| crystal | space group | theory | volume per atom [A^3/atom] |
|---|---|---|---|
| Y₃Sc₂InN₆ | #10 | PET-OMat-S (machine-learned potential) | 13.5 |
| ordered Ge₀.₈₇₅Si₀.₁₂₅ | #38 | SevenNet-l3i5 (machine-learned potential) | 23.3 |
| SnGeSb₄Te₈ | #12 | rVV10 | 33.3 |
| SnGeSi₂O₈ | #6 | DFT (PBE) | 9.6 |